Crystal; System; Method; Remark; O-H stretching frequency in the harmonic approximation [cm^-1]; r(O–H) [Å]; Q_B(H) [e]
interstitial H in amorphous In-Sn-Zn oxide (In:Sn:Zn = 4:1:1); charge -1, as a hydroxyl whose O is bonded to Zn at 1.98 Å, In at 2.15 Å, In at 2.28 Å, with the next O 1.62 Å from H; DFT-r2SCAN; "a learned potential made the glass; this method's wavenumbers just missed their lab check"; 3332; 0.984; 0.60